Formula	Symmetry	Case	Theory	Remark	Result
InN (indium nitride)	No. 186	90° Shockley partial dislocation on the basal plane, Burgers vector 1/3⟨1-100⟩, line along ⟨11-20⟩, glide plane (0001), core structure: glide set, with the double-period reconstruction, dipole array with cores 17 Å apart	r2SCAN meta-GGA	not checked against measurements; the cell has little or no gap, so it may not be converged	lower end of the bond-angle range at the N core 87 deg; widest bond angle at the nitrogen core 135 deg
Ge4Se3S	P-1	As on S's site, an ordered alloy	r2SCAN+rVV10	-	unpaired electron number in the q = 0 state 1; unpaired electron number in the q = -1 state 0.0; local magnetic moment on the As atom in charge state 0, within its PAW sphere 0.09 μB
rutile (titanium dioxide)	-	Ru_Ti	G0W0 from r2SCAN + r2SCAN relaxation energies	less sure for a partly filled d or f shell; the host's gap is unsure; not converged with the cell's size; not checked against measurements	(-1/-2) double acceptor level above the valence band 2.36 eV
wz-GaN with a cation-site Y concentration of 16.7%	-	(0001) film, equibiaxial strain -3%, one SQS realization (Ga40Y8N48), single polarization domain	r2SCAN+rVV10	not checked against measurements	stress-form piezoelectric constant (e33) 0.68 C m⁻²; stress-form piezoelectric constant (e31) -0.74 C m⁻²; stress-form piezoelectric constant (e15) -0.59 C m⁻²; e31,f -0.99 C m⁻²
alpha-alumina	-	(O_i + Ga_Al) complex, charge -2, atom: O with 4 Al at 1.87 to 1.92 Å and 4 O at 2.14 to 2.43 Å, part of the defect	r2SCAN meta-GGA	-	QTAIM atomic charge of O in the ground state -1.66 e; change in O Bader charge relative to the perfect crystal 0.02 e
Pca2₁ Hf0.5Zr0.5O2 with 3.12% Te on the cation sites	-	fully relaxed, one Zr16Hf15TeO64 special quasirandom structure (SQS), single-domain, x_1 along the long axis and x_3 along P, with P referenced to fluorite	r2SCAN meta-GGA	not checked against measurements	elastic constant C11 361 GPa; elastic constant C22 389 GPa; elastic constant C33 382 GPa; elastic constant C23 126 GPa; elastic constant C13 106 GPa; elastic constant C12 140 GPa
gas-phase dissociative electron attachment e⁻ + TiCpCl2 → TiCpCl⁻ + Cl	-	-	PBE0-D3(BJ)//ωB97X-D3(BJ)	not checked against measurements; a ground state's spin is unsure	0 K thermochemical limit for the reaction 3.78 eV
O interstitial in amorphous In-Ga-Zn-O (In:Ga:Zn = 5:1:6)	-	at a site where it rests at charge 0 as a peroxide ion, with O bonded to Zn at 2.05 Å, Zn at 2.16 Å, In at 2.22 Å, and O bonded to Zn at 1.94 Å, Zn at 2.24 Å, In at 2.32 Å, Zn at 2.46 Å, Fermi level at the conduction band minimum, against ½O2	HSE06 hybrid DFT	a learned potential made the glass; not checked against measurements, and a related check on crystals missed; a single hole may be bound too weakly; one site in one model	formation energy of the defect in the -1 charge state 0.79 eV
amorphous InGaZnO4	-	O atom (bonded to 2 In and 1 Zn; to 3 In and 1 Zn without the defect; 2.69 Å from the defect) at interstitial H (charge +1; as a hydroxyl; nearest metals Ga at 2.4 Å, In at 2.6 Å, Ga at 2.8 Å, Ga at 2.9 Å and Zn at 3.0 Å)	r2SCAN meta-GGA	such values missed their lab check; a learned potential made the glass; includes a lasting rearrangement of the glass	nuclear quadrupole coupling constant C_Q of ¹⁷O 3.05 MHz; η (EFG) 0.01
hydroxylated m-HfO2(-111) surface (OH coverage: 2.3 nm⁻² terminal, 2.3 nm⁻² bridging)	-	band of the symmetric C-H stretch of CH3 bonded to C (one mode per cell) at the reacting site after the step OH* + EtSH → SEt* + H2O, 1.3 nm² per periodic cell	rev-vdW-DF2	such values missed their lab check in r2SCAN+rVV10; the product may have lower forms	harmonic frequency 2929 1/cm
OsSi	Pm-3m	stoichiometric crystal	RPBE + transition-state theory with r2SCAN vibrations	the same calculation in r2SCAN missed its lab check on diffusion in compounds; a lower path may exist	Ea(Df.u., 300 °C) for net transport of whole formula units, non-tracer 4.41 eV; lg(D/(cm²/s)) for net, non-tracer transport of entire formula units, T = 100 °C -60.0; lg(D/(cm²/s)) for net, non-tracer transport of entire formula units, T = 300 °C -39.2; lg(D/(cm²/s)) for net, non-tracer transport of entire formula units, T = 400 °C -33.4
the reaction HN(CH3)2* → N(CH3)2* + H* on Ru(0001)	-	-	harmonic transition-state theory on rev-vdW-DF2	this method missed its lab check on barriers	log10(kf/s⁻¹) at 200 °C 4.2; log10(kf/s⁻¹) at 300 °C 5.8; log10(kf/s⁻¹) at 400 °C 7.0; log10 of the reverse rate constant in s⁻¹ at 300 °C, per site at unit coverages 2.7; log10 of the reaction probability per gas-surface collision at 300 °C -0.1
V-doped polar orthorhombic (Pca2_1) Hf0.5Zr0.5O2 with V on 12.5% of the cation sites and compensating vacancies on 3.12% of the cation sites	-	zero stress, one Zr14Hf13V4O64 special quasirandom structure (SQS)	r2SCAN+rVV10	-	cell volume divided by the number of cation sites 33.52 Å^3; average polar distortion amplitude per anion, measured from the fluorite positions 0.196 Å
gaseous GaH2⁺	-	singlet, cation of: gallium dihydride	ωB97X-D3(BJ)	-	Ga partial atomic charge (Hirshfeld) 0.98 e; Hirshfeld atomic charge of each H 0.01 e
gas-phase DEA pathway from Si2H5 to the fragment anion SiH3⁻ and its neutral counterpart SiH2	-	-	B2GP-PLYP-D3(BJ)//ωB97X-D3(BJ)	not checked against measurements	0 K thermochemical limit for the reaction 1.22 eV
aqueous cleavage of the Si-O bond of Si(SiH3)3-OH (a cluster model of silicon) by HF2⁻	-	3 extra explicit H2O, [etchant] = 1 M, direct, adduct-free alternative to the lowest pathway found	r2SCAN-D4/SMD//B3LYP-D4	this method missed its lab check	ΔG‡ at 25 °C (maximum rise in G from the reactants or any prior minimum) 58.3 kJ/mol